Q: What does DFT-PBE give for Na4BrCl3 (Pm-3m)?
A: The mean electron mass is 0.37 m_e.

Q: What does GFN1-xTB (tight binding) give for rock-salt TiN (Fm-3m) (-3.6% uniaxial strain along [110])?
A: The lowest optical phonon at the zone centre (negative if imaginary) is 256.4 cm⁻¹.

Task: estimate the TPSS result for BN (F-43m) (+2.4% uniaxial strain along [110]).
Answer: hole mass (harmonic mean over directions) 0.552 m_e, energy relative to the unstrained cell 8.740 meV/atom and uniaxial stress, positive in tension 19.64 GPa

Task: estimate the PET-OMAD-S (machine-learned potential) result for Zr3HfN4 (P-6m2).
Answer: elastic constant C44 138.9 GPa, Poisson's ratio (Hill average) 0.237, longitudinal speed of sound in a polycrystal 6.852 km/s, transverse speed of sound in a polycrystal 4.022 km/s and elastic Debye temperature 585.8 K